Q: What does r2SCAN+rVV10 shifted to the HSE06 gap give for monoclinic C13H12O2S2 [P21, #4]?
A: The direct optical absorption onset E_onset at 1 μm⁻¹ is 3.58 eV, the computed onset–gap separation (E_onset − E_gap) is 0.00 eV, the direct optical absorption onset E_onset at 10 μm⁻¹ is 3.58 eV, the linear absorption coefficient (direct transitions, 589 nm) is 0.00 per μm and the ideal solar cell efficiency η (thickness L = 0.5 μm, direct absorption) is 1.0 %.